DFT results

Q: What does DFT (r2SCAN) give for a neutral aluminum vacancy (VAl) (next to 3 Al, 12 Co and 1 Ti) in TiWCo8Al2 (P3m1, trigonal) (36-atom host supercell)?
A: The density of states within about 0.4 eV of the Fermi energy is 0.939 states/eV per atom, the spin polarization around the Fermi energy is -37.75 %, the net spin magnetisation per cell is 38.63 μB and the maximum local spin moment is 1.813 μB.

Task: estimate the DFT (r2SCAN) result for Hf3Ru2NiGa2Al (Amm2, orthorhombic).
Answer: density of states within about 0.4 eV of the Fermi energy 0.522 states/eV per atom

Q: What does DFT (r2SCAN) give for neutral copper on the hafnium site (CuHf) in Hf3RhCoCuAl3 (P-6, hexagonal) (27-atom host supercell)?
A: The density of states within about 0.4 eV of the Fermi energy is 0.459 states/eV per atom.

Task: estimate the HSEsol result for Sc7Cl12 (R-3, rhombohedral).
Answer: density of states within about 0.4 eV of the Fermi energy 0.463 states/eV per atom